crystal  space group  system  functional  remark  result
In2SnO5  Pnma, #62  interstitial Ag atom  the study of a defect (r2SCAN, against HSE06's band edges)  -  defect formation energy at mid-gap under the most favorable growth conditions 1.79 eV; interstitial formation energy at mid-gap (elemental reference) 1.79 eV
SmMg2Pt  Cmcm, #63  (112)-oriented surface  r2SCAN  -  surface energy 1.09 J m-2
AgInTeSe  I212121, #24  -  HSE06  -  calculated minimum vertical gap between the valence and conduction bands 0.95 eV
NaInO2  R-3m  -  the study of doping limits (r2SCAN, against HSE06's band edges)  -  n-type Fermi-level pinning position below the conduction band edge -0.71 eV; p-type Fermi-level pinning energy above the valence-band maximum 0.81 eV
Mn2SiO4  Pnma, #62  -  r2SCANh  -  net spin moment 0.00 Bohr magnetons per atom
Dy4Sb3Se  Cmmm, #65  (010)-oriented surface  RPBE  on the Dy2SbSe side of (010), next to Dy and Sb  Ea(N2(g) dissociative adsorption, RPBE) 2.69 eV; RPBE dissociative adsorption energy of N2 (adjacent fragments) 0.55 eV
NaNb2O4  Pbcm, #57  -  r2SCAN  -  formation enthalpy -2.56 eV atom⁻¹
Mn2Fe7  P-3m1  -  r2SCAN  -  ρ_calc 7.41 g/cc; DOS at EF 0.778 per eV per atom
ScAu4  I4/m, #87  -  r2SCAN  -  bulk modulus B 144 GPa
Ga2Se2S  Imm2, #44  -  r2SCAN+rVV10  -  net spin moment 0.00 Bohr magnetons per atom
CuSbTe  C2/m, #12  -  r2SCAN+rVV10  -  atomic volume 28.0 Å3/atom
Ca16N8SeF7  P-1, #2  -  HSE06  -  formation enthalpy -1.92 eV atom⁻¹